{"formula": "Sc,Ta-codoped polar orthorhombic ZrO2 (Pca2₁) with 6.25% Sc and 6.25% Ta on the cation sites", "case": "zero stress, single Zr28Sc2Ta2O64 SQS, homogeneous polarization switching via the tetragonal phase", "xc": "DFT-PBEsol", "remark": "not checked against measurements", "switching barrier [meV per formula unit]": 45.2, "energy of the reversed state relative to the start, with the dopants left in place [meV per formula unit]": -0.7, "spontaneous polarization (half the charge switched along c) [μC/cm²]": 54.7}
{"formula": "Hf0.5Zr0.5O2 (polar orthorhombic Pca2₁) doped with Mg on 3.12% of the cation sublattice and charge-balanced by vacancies on 1.56% of O sites", "case": "(111) epitaxial film, biaxial strain of -2%, alloy modelled by one Zr16Hf15MgO63 SQS, spatially uniform switching via a tetragonal structure", "xc": "DFT (r2SCAN)", "remark": "not checked against measurements; the tetragonal structure is distorted", "switching barrier [meV per formula unit]": 40.4, "energy of the reversed state relative to the start, with the dopants left in place [meV per formula unit]": 14.0, "spontaneous polarization (half the charge switched along c) [μC/cm²]": 50.9}
{"formula": "w-Al0.75Sc0.25N:Ga with Ga at 8.33% of cation sites", "case": "(0001) epitaxial film, +2% biaxial strain, alloy modeled by one Al32Sc12Ga4N48 SQS, polarization reversal of 48 formula units along the lowest path found without constraints", "xc": "DFT (LDA)", "remark": "not checked against measurements", "switching barrier [meV per formula unit]": 58.8}
{"formula": "ZrO2 (polar orthorhombic Pca2₁) doped with Sc on 6.25% of the cation sublattice and charge-balanced by vacancies on 1.56% of O sites", "case": "(001) epitaxial film, +1% biaxial strain, alloy modeled by one Zr30Sc2O63 SQS, polarization reversal of 32 formula units along the lowest path found without constraints", "xc": "r2SCAN+rVV10", "remark": "not checked against measurements; the path passes a structure below both polar states", "switching barrier [meV per formula unit]": 26.1}
{"formula": "defective WZ Zn0.67Mg0.33O with an uncompensated vacancy fraction of 6.25% on the O sublattice", "case": "zero external stress, single Zn32Mg16O45 SQS cell, concerted ferroelectric switching via layered hexagonal geometry", "xc": "DFT-PBEsol", "remark": "not checked against measurements", "switching barrier [meV per formula unit]": 68.9, "energy of the reversed state relative to the start, with the dopants left in place [meV per formula unit]": 0.3, "spontaneous polarization (half the charge switched along c) [μC/cm²]": 83.7}
{"formula": "ZrO2 (polar orthorhombic Pca2₁) doped with Sr on 3.12% of the cation sublattice and charge-balanced by vacancies on 1.56% of O sites", "case": "ε = -3% (biaxial), (001) film, Zr31SrO63 SQS supercell, uniform P reversal, oxygen moving across the cation planes via a Pbcm structure", "xc": "r2SCAN+rVV10", "remark": "not checked against measurements", "switching barrier [meV per formula unit]": 98.1, "energy of the reversed state relative to the start, with the dopants left in place [meV per formula unit]": -0.1, "spontaneous polarization (half the charge switched along c) [μC/cm²]": 61.5}
{"formula": "wurtzite AlN co-doped with Mg (16.7% of cation sites) and V (8.33% of cation sites)", "case": "zero stress, one Al36Mg8V4N48 SQS supercell, best unconstrained minimum-energy path found for switching 48 f.u.", "xc": "DFT-PBEsol", "remark": "not checked against measurements", "switching barrier [meV per formula unit]": 79.1}
{"formula": "wurtzite AlN with Lu on 16.7% of the cation sites", "case": "(0001) film at +2% biaxial strain, one quasi-random Al40Lu8N48 cell, lowest unconstrained path found for polarization reversal in 48 formula units", "xc": "r2SCAN+rVV10", "remark": "not checked against measurements", "switching barrier [meV per formula unit]": 67.0}
{"formula": "o-HfO2 (Pca21) with 6.25 cation % Al filled layer by layer into adjacent cation planes stacked along [001] and compensating vacancies at 1.56% of the O positions", "case": "homogeneous switching via polar/spacer layer exchange, stress-free Hf30Al2O63 cell", "xc": "DFT (r2SCAN)", "remark": "not checked against measurements; another path to the same state is lower", "switching barrier [meV per formula unit]": 53.2}
{"formula": "polar orthorhombic (Pca21) Hf0.25Zr0.75O2 with uncompensated vacancies on 3.12% of the O sites", "case": "stress-free, one quasi-random Zr24Hf8O62 cell, uniform polarization reversal with oxygen crossing the cation planes, through Pbcm", "xc": "DFT (LDA)", "remark": "not checked against measurements", "switching barrier [meV per formula unit]": 112.8, "energy of the reversed state relative to the start, with the dopants left in place [meV per formula unit]": 3.4, "spontaneous polarization (half the charge switched along c) [μC/cm²]": 64.2}
{"formula": "wurtzite AlN co-doped with Zn (25% of cation sites) and Si (25% of cation sites)", "case": "zero external stress, single Al24Zn12Si12N48 SQS cell, concerted ferroelectric switching via layered hexagonal geometry", "xc": "HSE06 on r2SCAN+rVV10 geometries", "remark": "not checked against measurements", "switching barrier [meV per formula unit]": 388.2}
{"formula": "w-Al0.75Sc0.25N:In with In at 8.33% of cation sites", "case": "zero stress, one Al32Sc12In4N48 SQS supercell, best unconstrained minimum-energy path found for switching 48 f.u.", "xc": "DFT (LDA)", "remark": "not checked against measurements", "switching barrier [meV per formula unit]": 75.5}
{"formula": "w-Al0.75Sc0.25N:In with In at 2.08% of cation sites", "case": "zero stress, one Al35Sc12InN48 SQS supercell, best unconstrained minimum-energy path found for switching 48 f.u.", "xc": "DFT (LDA)", "remark": "not checked against measurements", "switching barrier [meV per formula unit]": 76.3}
{"formula": "wurtzite AlN with Sc on 8.33% of the cation sites", "case": "(0001) film at +1% biaxial strain, one quasi-random Al44Sc4N48 cell, lowest unconstrained path found for polarization reversal in 48 formula units", "xc": "DFT (r2SCAN)", "remark": "not checked against measurements", "switching barrier [meV per formula unit]": 76.8}
{"formula": "polar orthorhombic (Pca2_1) HfO2, Gd on 6.25% of cation sites, Ce on 3.12% of cation sites, compensating O vacancies on 1.56% of O sites", "case": "zero stress, single Hf29Gd2CeO63 SQS, homogeneous polarization switching via the tetragonal phase", "xc": "DFT (LDA)", "remark": "not checked against measurements", "switching barrier [meV per formula unit]": 56.7, "energy of the reversed state relative to the start, with the dopants left in place [meV per formula unit]": 30.4, "spontaneous polarization (half the charge switched along c) [μC/cm²]": 49.3}
{"formula": "polar orthorhombic (Pca21) ZrO2 with Gd on 3.12% of the cation sites, Sc on 3.12% of the cation sites and compensating vacancies on 1.56% of the O sites", "case": "stress-free, one quasi-random Zr30GdScO63 cell, uniform polarization reversal through the tetragonal structure", "xc": "r2SCAN+rVV10", "remark": "not checked against measurements", "switching barrier [meV per formula unit]": 31.6, "energy of the reversed state relative to the start, with the dopants left in place [meV per formula unit]": 8.9, "spontaneous polarization (half the charge switched along c) [μC/cm²]": 49.1}
{"formula": "w-Al0.75Sc0.25N:La with La at 16.7% of cation sites", "case": "(0001)-oriented film at 0% epitaxial strain, biaxial, one Al28Sc12La8N48 special quasirandom structure, uniform switching through the hexagonal layered (h-BN-type) phase", "xc": "r2SCAN+rVV10", "remark": "not checked against measurements", "switching barrier [meV per formula unit]": 307.1, "energy of the reversed state relative to the start, with the dopants left in place [meV per formula unit]": -7.7, "spontaneous polarization (half the charge switched along c) [μC/cm²]": 104.1}
{"formula": "Y-doped polar orthorhombic (Pca2_1) HfO2 with Y on 6.25% of cation sites, compensating vacancies on 1.56% and uncompensated vacancies on 1.56% of the O sites", "case": "stress-free, one Hf30Y2O62 SQS, homogeneous ferroelectric reversal, oxygen shifting across the cation planes via the Pbcm phase", "xc": "DFT-PBEsol", "remark": "not checked against measurements", "switching barrier [meV per formula unit]": 162.7, "energy of the reversed state relative to the start, with the dopants left in place [meV per formula unit]": 11.4, "spontaneous polarization (half the charge switched along c) [μC/cm²]": 67.1}
{"formula": "HfO2 (polar orthorhombic Pca2₁) doped with Ba on 9.38% of the cation sublattice and charge-balanced by vacancies on 4.69% of O sites", "case": "zero stress, single Hf29Ba3O61 SQS, homogeneous polarization switching via the tetragonal phase", "xc": "HSE06 on r2SCAN+rVV10 geometries", "remark": "not checked against measurements; a more distorted form of the stress-free polar phase is lower; the tetragonal structure is no minimum here, so the path may pass by others", "switching barrier [meV per formula unit]": 53.5}
{"formula": "orthorhombic Pca2₁ Hf0.5Zr0.5O2", "case": "(111) epitaxial film, -3% biaxial strain, alloy modeled by one Hf16Zr16O64 SQS, polarization reversal of 32 formula units along the lowest path found without constraints", "xc": "DFT (LDA)", "remark": "not checked against measurements; the path passes a structure below both polar states", "switching barrier [meV per formula unit]": 20.0}
{"formula": "polar orthorhombic (Pca21) ZrO2 with Ca on 6.25% of the cation sites and compensating vacancies on 3.12% of the O sites", "case": "stress-free, one quasi-random Zr30Ca2O62 cell, lowest unconstrained path found for polarization reversal in 32 formula units", "xc": "r2SCAN+rVV10", "remark": "not checked against measurements; the polar phase is strongly distorted", "switching barrier [meV per formula unit]": 20.8}
{"formula": "In,Ta-codoped polar orthorhombic ZrO2 (Pca2₁) with 6.25% In and 6.25% Ta on the cation sites", "case": "fully relaxed at zero stress, one Zr28In2Ta2O64 special quasirandom structure, uniform switching path that exchanges the polar and spacer layers", "xc": "DFT-PBEsol", "remark": "not checked against measurements; another path to the same state is lower", "switching barrier [meV per formula unit]": 87.2}
{"formula": "wurtzite AlN with Sc on 25% of the cation sites", "case": "(0001) film at -1% biaxial strain, one quasi-random Al36Sc12N48 cell, uniform polarization reversal through the layered hexagonal structure", "xc": "DFT (r2SCAN)", "remark": "not checked against measurements", "switching barrier [meV per formula unit]": 364.6, "energy of the reversed state relative to the start, with the dopants left in place [meV per formula unit]": 4.1}
{"formula": "Hf0.5Zr0.5O2 (polar orthorhombic Pca2₁) doped with Mn on 3.12% of the cation sublattice and charge-balanced by vacancies on 1.56% of O sites", "case": "fully relaxed at zero stress, one Zr16Hf15MnO63 special quasirandom structure, uniform switching path that exchanges the polar and spacer layers", "xc": "DFT-PBEsol", "remark": "not checked against measurements; another path to the same state is lower", "switching barrier [meV per formula unit]": 103.1}